Computed values

Compound & Space group & System & Theory & Result \\
\hline
TaNb5As2P4 & Imm2, no. 44 & under biaxial strain of -2% in the (001) plane & r2SCAN meta-GGA & distance from Nb to its farthest first-shell neighbor 2.610 Å; ε⊥ (normal to the (001) plane) 1.964 % \\
Mg3Nb2O8 & C2/m, no. 12 & -3% [001] uniaxial strain & HSE06 hybrid DFT & distance from Nb to its farthest first-shell neighbor 1.909 Å; mean lateral strain ε_lat 0.746 % \\
NbMoSi4 & C2/m & at 1.5 GPa & r2SCAN meta-GGA & distance from Nb to its farthest first-shell neighbor 2.666 Å; ΔV/V -0.750 % \\
PdNb2S4Se2 & C2/m, no. 12 & +0.5% [010] uniaxial strain & r2SCAN+D3(BJ) & distance from Nb to its farthest first-shell neighbor 2.624 Å; mean lateral strain ε_lat -0.097 % \\
TaNbBi2 & Pmm2, no. 25 & under biaxial strain of +1% in the (010) plane & r2SCAN meta-GGA & distance from Nb to its farthest first-shell neighbor 2.884 Å; ε⊥ (normal to the (010) plane) -1.346 % \\
TiNbRu3Ga & Amm2, no. 38 & +1.5% [001] uniaxial strain & r2SCAN meta-GGA & distance from Nb to its farthest first-shell neighbor 3.164 Å; mean lateral strain ε_lat -0.443 % \\
NbPt2 & Immm & -1.6% biaxial strain in the (001) plane & r2SCAN meta-GGA & distance from Nb to its farthest first-shell neighbor 2.906 Å; ε⊥ (normal to the (001) plane) 1.395 % \\
Ta3Nb5Au2 & Amm2 & at 8 GPa & r2SCAN meta-GGA & distance from Nb to its farthest first-shell neighbor 3.415 Å; ΔV/V -3.907 % \\
Ta3NbRh4In2 & Amm2 & - & r2SCAN meta-GGA & distance from Nb to its farthest first-shell neighbor 3.357 Å \\
NbV3Ni8 & Immm, no. 71 & - & r2SCAN meta-GGA & distance from Nb to its farthest first-shell neighbor 2.595 Å \\
CrB-type NbB & Cmcm, no. 63 & under biaxial strain of +1.5% in the (010) plane & r2SCAN meta-GGA & distance from Nb to its farthest first-shell neighbor 2.568 Å; ε⊥ (normal to the (010) plane) -0.656 % \\
Zr2HfNbSe8 & C2/m, no. 12 & under biaxial strain of +1% in the (100) plane & r2SCAN+rVV10 & distance from Nb to its farthest first-shell neighbor 2.629 Å; ε⊥ (normal to the (100) plane) -0.548 % \\
fergusonite LaNbO4 & C2/c & -2.4% biaxial strain in the (001) plane & r2SCAN meta-GGA & distance from Nb to its farthest first-shell neighbor 1.933 Å \\
Ta4ZrNbW2Co4 & Amm2, no. 38 & under biaxial strain of +1.5% in the (001) plane & r2SCAN meta-GGA & distance from Nb to its farthest first-shell neighbor 3.243 Å; ε⊥ (normal to the (001) plane) -1.639 % \\
NbW4Mo & C2/m, no. 12 & +3% [010] uniaxial strain & r2SCAN meta-GGA & distance from Nb to its farthest first-shell neighbor 2.817 Å; mean lateral strain ε_lat -0.858 % \\
AlNbO4 & Cmmm, no. 65 & -1.5% [100] uniaxial strain & HSE06 hybrid DFT & distance from Nb to its farthest first-shell neighbor 1.978 Å; mean lateral strain ε_lat 0.136 % \\